{"formula": "SrAg3Ga2", "sg": "No. 191", "case": "neutral V(Sr), 36-atom host supercell, chemical potentials taken from the elemental phases", "xc": "DFT-r2SCAN", "defect formation energy [eV]": 2.2}
{"formula": "2H-MoTe2", "sg": "P63/mmc", "case": "Mn substituting for Mo, 1 in 8", "xc": "DFT-r2SCAN", "remark": "doubtful: it includes the strain energy of another functional's geometry", "substitutional energy [eV]": 1.0}
{"formula": "alpha-GeTe", "case": "Au(Ge), 1 in every 16 substituted", "xc": "BEEF-vdW", "computed largest spacing between adjacent energy levels near the Fermi level [eV]": 0.549, "computed HOMO-LUMO gap [eV]": 0.000, "expt.": "undoped GeTe (R3m): optical gap = 0.8 eV (crystalline, approximate absorption edge, probably Burstein-shifted above the true gap)"}
{"formula": "Ba2Mg6In", "sg": "C2/m", "case": "La substituting for Ba, 1 in 8", "xc": "SOGGA", "remark": "doubtful: it includes the strain energy of another functional's geometry", "substitutional energy [eV]": 0.2}